| compound | space group | system | theory | remark | result |
|---|---|---|---|---|---|
| Ir1 O1 Ti3 | Cmcm | - | r²SCAN+rVV10 | - | density of states within about 0.4 eV of the Fermi level 0.629 states/eV per atom |
| Pb2SnSTe2 | P-3m1 | (11-20) surface, 4.4 Å film | LDA | doubtful: it includes the strain energy of another functional's geometry | surface energy 0.3 J/m2 |
| C1 Si4 (101) surface | I4$_1$/amd | 10.4 Å slab | r²SCAN+D3(BJ)-ATM | - | work function 5.1 eV |
| Cr1 I6 Li1 Rb2 (10$\bar{1}$0) surface | P$\bar{3}$m1 | 6.8 Å slab | r²SCAN+SOC | - | net magnetic moment 0.3 μB/atom |
| β-CsBiS$_2$ | P2$_1$/c | neutral Cs vacancy, 32-atom supercell, elemental reference states | MS0 | doubtful: it includes the strain energy of another functional's geometry | formation energy 3.7 eV |
| O8 Ta2 Zn3 | C2/c | Sc-on-Zn substitution (site 2 of 2), sublattice concentration 1/6 | GGA-PBEsol | doubtful: the result may have an error that comes from the set-up or the analysis | largest spin moment on one atom 0.195 μB |
| Br2 Cl4 K2 Zr1 | I4/m | - | MACE-MPA-0 (machine-learned potential) | - | bulk modulus 7 GPa |
| Co2 Sn1 Zr2 | Cmmm | - | GGA-PBEsol | - | density of states within about 0.2 eV of the Fermi level 0.909 states/eV per atom |
| Ba2 O4 V1 | P2$_1$/c | Br-on-O substitution (site 4 of 4), sublattice concentration 1/16 | GGA-PBEsol | doubtful: two programs disagree under PBEsol | largest spin moment on one atom 1.168 μB |
| In2 Rh2 Sn1 | P4/mbm | - | HSE | doubtful: it includes the strain energy of another functional's geometry | formation energy -0.5 eV/atom |
| Mg4 Pt1 Si2 (11$\bar{2}$0) surface | R$\bar{3}$m | 6.6 Å slab | HISS | doubtful: it includes the strain energy of another functional's geometry | surface energy 1.0 J/m2 |
| Bi2 Ge1 S4 | R$\bar{3}$m | 2D form, 2-layer-thick film | rVV10 | - | hole mass (harmonic mean over directions) 0.516 m_e |